First-principles data

## gas-phase abstraction from Sn(CH3)4 by atomic chlorine to form Sn(CH2)(CH3)3 and HCl
CCSD(T)//ωB97X-D3(BJ) results
reaction enthalpy at 298 K: -0.1 kJ/mol

## vapor-phase oxidative addition (OA) step PtCl2(CO)2 + HF → PtHCl2F(CO)2
r2SCAN-D4//ωB97X-D3(BJ) results
remark: the same calculation in ωB97M-V missed its lab check on transition metals' reaction enthalpies
reaction enthalpy at 298 K: 161.6 kJ/mol

## gas-phase abstraction reaction of SnCl4 with SiCl3 to give SnCl3 and SiCl4
PW6B95-D3(BJ)//ωB97X-D3(BJ) results
reaction enthalpy at 298 K: -112.8 kJ/mol

## gas-phase ligand exchange Pt(acac)2 + SiH(CH3)3 → PtH(acac) + Si(CH3)3(OC(CH3)(CHC(CH3)(O))), acac: acetylacetonate
r2SCAN-D4//ωB97X-D3(BJ) results
remark: not checked against measurements
reaction enthalpy at 298 K: 133.2 kJ/mol

## gas-phase silylation reaction ReF6 + Si2Cl6 → Re(SiCl3)F5 + SiCl3F
ωB97M-V//ωB97X-D3(BJ) results
remark: not checked against measurements; strong spin-orbit coupling is left out
reaction enthalpy at 298 K: -89.4 kJ/mol
Gibbs energy of reaction at 100 °C and 1 bar: -96.9 kJ/mol
Gibbs energy of reaction at 200 °C and 1 bar: -99.2 kJ/mol
Gibbs energy of reaction at 300 °C and 1 bar: -101.4 kJ/mol
Gibbs energy of reaction at 400 °C and 1 bar: -103.7 kJ/mol

## ligand-exchange pathway from ZrH2F2 + AlH3 to ZrH3F + AlH2F in the gas phase
PW6B95-D3(BJ)//ωB97X-D3(BJ) results
remark: not checked against measurements
reaction enthalpy at 298 K: 53.7 kJ/mol

## gas-phase reaction Al(CH3CH(CH3)O)(CH3)2 + Si(OH)3(Si(OH)3) → Al(CH3CH(CH3)O)(Si(OH)3)(CH3) + Si(OH)3(CH3), second reactant: a molecular model of an oxygen vacancy, which is an Si-Si bond; surface modeled: silica
r2SCAN-D4//ωB97X-D3(BJ) results
remark: not checked against measurements; the pair has a much lower bound form, so the molecule may stay on the site instead
reaction enthalpy at 298 K: -8.2 kJ/mol

## ligand-exchange pathway from HfF4 + GeH4 to HfHF3 + GeH3F in the gas phase
CCSD(T)//ωB97X-D3(BJ) results
remark: not checked against measurements
reaction enthalpy at 298 K: 165.5 kJ/mol